DFT results

optB88-vdW//rev-vdW-DF2 gives SiH₃Cl* → SiH₃* + Cl* on Si-terminated IrSi(011) (b < a < c) with 19.1 Ir nm⁻² preadsorbed (slab cell with a surface area of 1.57 nm²) (remark: the same calculation in rev-vdW-DF2 missed its lab check on clean surfaces' barriers; it may split as it lands; the path may rise further; only an estimate, as no saddle converged; a reactant or product has no intact minimum; further bonds break past the saddle) an E_a from the adsorbed reactant of 0.21 eV.
rev-vdW-DF2 gives the reaction CH2NH2* → CHNH2* + H* on Al/Cu-terminated η2-CuAl(001) (axes b < c < a) (remark: this method missed its lab check; a much lower path may exist) an E_a from the adsorbed reactant of 1.73 eV.
RPBE//rev-vdW-DF2 gives SiCl₂CH₃* → CH₃* + SiCl₂* on the Si-terminated HfSi(210) surface (b < c < a) an E_a from the adsorbed reactant of 1.33 eV.
RPBE//rev-vdW-DF2 predicts that the reaction TiCp2* → Ti(cyclo[CCHCHCHCH])(Cp)* + H* on Si/Ti-terminated Ti5Si3(0001) (remark: the program warned about an electronic state) has an E_a from the adsorbed reactant of 0.55 eV.
r2SCAN+rVV10//rev-vdW-DF2 gives the reaction RhCp(CO)2* → RhCp(CO)* + CO* on Rh(111) precovered with 7.6 CO per nm² (slab cell with a surface area of 1.57 nm²) (remark: the same calculation in rev-vdW-DF2 missed its lab check on clean surfaces' barriers; the slab's lower magnetic state isn't used) an E_a from the adsorbed reactant of 0.01 eV, a transition-state energy relative to the gas-phase reactant of -3.40 eV and a transition-state energy relative to that on the clean surface, both referenced to the gas phase of 0.20 eV.
RPBE//rev-vdW-DF2 gives the reaction Co(tmeda)Cl2* → CoCl2* + tmeda* on Si-terminated CoSi2(111) (tmeda: tetramethylethylenediamine) an E_a from the adsorbed reactant of 0.47 eV and a transition-state energy relative to the gas-phase reactant of 0.17 eV.
RPBE//rev-vdW-DF2 predicts that the reaction SiICH3* → CH3* + SiI* on Si-terminated Mo5Si3(110) has an E_a from the adsorbed reactant of 1.59 eV.
RPBE//rev-vdW-DF2 predicts that the reaction AlH2(iPr-amd)* → AlH2* + iPr-amd* on Al-terminated Ni2Al3(10-11) (iPr-amd: N,N'-diisopropylacetamidinate) has an E_a from the adsorbed reactant of 0.71 eV and a transition-state energy relative to the gas-phase reactant of 0.51 eV.
rev-vdW-DF2 gives MoN(PF₃)₃_ads → MoN(PF₃)₂_ads + PF₃_ads on Mo₂N(001) (β phase, Mo/N surface termination) (remark: this method missed its lab check; the program warned about an electronic state) an E_a from the adsorbed reactant of 0.69 eV.
rev-vdW-DF2 gives the reaction HCl* → Cl* + H* on Ni(111) (remark: this method missed its lab check; the path may rise further; only an estimate, as no saddle converged) an E_a from the adsorbed reactant of 0.06 eV and a transition-state energy relative to the gas-phase reactant of -0.17 eV.
RPBE//rev-vdW-DF2 gives cleavage of CH₄* into CH₃* and H* on Ir(211) with 8.2 CH₃ per nm² preadsorbed (slab cell with a surface area of 1.09 nm²) (remark: the barrier may be too high, as the path starts above the reactants' lowest state) an E_a from the adsorbed reactant of 2.10 eV, a reverse barrier height, E_b,rev, from products at infinite separation on the surface of 0.49 eV, a transition-state energy relative to the gas-phase reactant of 2.17 eV and a transition-state energy relative to that on the clean surface, both referenced to the gas phase of 1.69 eV.
RPBE//rev-vdW-DF2 gives the reaction SiCl2OCH3* → SiClOCH3* + Cl* on Si-terminated ZrSi2(021) (axes c < a < b) an E_a from the adsorbed reactant of 1.02 eV.
RPBE//rev-vdW-DF2 gives the decomposition of SiBr₂N(CH₃)₂* into SiBrN(CH₃)₂* and Br* over Si/Ti-terminated TiSi₂(131) in the C54 phase (lattice constants ordered a < b < c) (remark: a bond is so stretched that an adsorbate may be little more than its pieces; the path may not begin at the reactant's pose) an E_a from the adsorbed reactant of 0.16 eV.
RPBE//rev-vdW-DF2 gives the reaction SiC(CH3)(NCH3)2* → Me-amd* + Si* on Ni/Si-terminated NiSi(010) (axes b < a < c) (Me-amd: N,N'-dimethylacetamidinate) (remark: the surface itself rearranges; a pose that displaces a surface atom is lower) an E_a from the adsorbed reactant of 0.23 eV.
r2SCAN+rVV10//rev-vdW-DF2 predicts that the reaction Ru(chd)(CO)3* → Ru(cyclo[CH2CHCHCHCHCH])(CO)3* + H* on Ru(10-15) (chd: 1,3-cyclohexadiene) (remark: the same calculation in rev-vdW-DF2 missed its lab check; the barrier may be far too high, as the path may not begin at the reactant's lowest pose; it probably has a faster way to split) has an E_a from the adsorbed reactant of 1.12 eV.
optB88-vdW//rev-vdW-DF2 predicts that the reaction CH₃C* → CH₃* + C* on Mo/Si-terminated tetragonal MoSi₂(110) (remark: the same calculation in rev-vdW-DF2 missed its lab check) has an E_a from the adsorbed reactant of 1.84 eV.
rev-vdW-DF2 gives RuO₄(ads) → RuO₃(ads) + O(ads) over Cl-precovered (6.2 per nm²) Ru/Si-terminated RuSi(110) of the CsCl type (slab cell with a surface area of 0.97 nm²) (remark: this method missed its lab check on clean surfaces' barriers; the surface itself rearranges; the layer rearranges into a higher form than its reference, and a lower one may exist; the saddle has no imaginary mode on a rigid slab; the search may have missed a lower arrangement of the layer) an E_a from the adsorbed reactant of 0.19 eV.
RPBE//rev-vdW-DF2 predicts that the reaction cyclo[C(CH2CH3)CH2CH2CHCH]* → EtCpH* + H* on Al/Ru-terminated RuAl(110) (EtCpH: 1-ethylcyclopentadiene) has an E_a from the adsorbed reactant of 0.34 eV.
RPBE//rev-vdW-DF2 gives HI* → H* + I* on I-precovered Mo(321) (6.3 I atoms/nm²) (slab cell with a surface area of 1.11 nm²) (remark: an adsorbed state may be short-lived; the reactant is unbound in this method, so this means little) an E_a from the adsorbed reactant of 0.13 eV.
rev-vdW-DF2 predicts that the reaction Al(C2H5)2(Cp)* → Al(C2H5)2* + (Cp)* on Al-terminated θ-CuAl2(001) (remark: this method missed its lab check; an adsorbate's ring lies on the surface, and has nearly left its metal) has an E_a from the adsorbed reactant of 0.25 eV.
rev-vdW-DF2 predicts that AlCl₃* → AlCl₂* + Cl*, Al/Ni-terminated NiAl(110), 3.0 Me-amd nm⁻² precoverage (1.64 nm² cell, Me-amd: N,N'-dimethylacetamidinate) (remark: this method missed its lab check on clean surfaces' barriers) has an E_a from the adsorbed reactant of 0.15 eV.
rev-vdW-DF2 gives the surface reaction Si₃H₈* → SiH₃SiHSiH₃* + H* on silicon-terminated Mo₃Si(110) precovered with 3.0 CO/nm² (slab cell with a surface area of 1.35 nm²) (remark: this method missed its lab check on clean surfaces' barriers; it may split as it lands) an E_a from the adsorbed reactant of 0.49 eV.
optB88-vdW//rev-vdW-DF2 predicts that the reaction Ti(N(CH3)2)3Cp(NH)* → Ti(N(CH3)2)3(Cp)* + NH* on N/Ti-terminated TiN(100) (remark: the same calculation in rev-vdW-DF2 missed its lab check; a much lower path may exist) has an E_a from the adsorbed reactant of 1.91 eV.
RPBE//rev-vdW-DF2 predicts that SiH₃Cl* dissociation to SiH₂Cl* + H* on the Si-terminated (011) surface of MnP-type RhSi, axes ordered b < a < c, with a precoverage of 12.6 Si per nm² (slab cell with a surface area of 1.58 nm²) (remark: the search may have missed a lower arrangement of the layer; the reactant is unbound in this method, so this means little) has an E_a from the adsorbed reactant of 0.43 eV.